At the r2SCAN meta-GGA level, AcPtP (P63/mmc) shows an average volume per atom of 22.8 A^3/atom.